Calculated properties

Crystal; System; Functional; Remark; Net spin on the atom (in its Voronoi cell) [electrons]
Si-I; niobium interstitial defect, charge +2, spin 3/2, about Td symmetry, nucleus: Si with 4 Si at 2.35 to 2.36 Å, 5.96 Å from the atom with the most spin, mean of 12 alike; DD-PBE0 on HSE06 geometries; sensitive to the k-mesh; 0.009